Simulation summary

MgHfO3 (magnesium hafnate) (space group R3c), (11-20)-oriented surface by r²SCAN => ionization potential 6.81 eV
CuV2O6 (copper metavanadate) (space group P-1), (10-1)-oriented surface by r2SCAN+U => ionization potential 7.40 eV
hexagonal strontium manganite(10-10) surface (space group P63/mmc) by r2SCAN+U => ionization potential 4.79 eV
CeNi(BO3)2(10-14) surface (space group R-3) by r2SCAN+U => ionization potential 6.52 eV
AgIn3As2S2(001) surface (space group P-4m2) by r2SCAN+rVV10 => ionization potential 5.92 eV
TbHTe(11-22) surface (space group P-6m2) by r²SCAN (remark: 4f levels left out) => ionization potential 4.63 eV
MgCd4O5(11-20) surface (space group P3m1) by r²SCAN => ionization potential 5.76 eV
LaTiO2N (lanthanum titanium oxynitride) (space group I212121), (103)-oriented surface by r²SCAN => ionization potential 4.72 eV
Sr3AlSb3(001) surface (space group Cmce) by r2SCAN+rVV10 => ionization potential 3.72 eV
AuScO2 (space group R-3m), (01-12) surface by r²SCAN => ionization potential 5.07 eV
AgSnF6(010) surface (space group P-1) by r²SCAN => ionization potential 9.39 eV
Cd3BeSe4(102) surface (space group I-42m) by r²SCAN => ionization potential 6.03 eV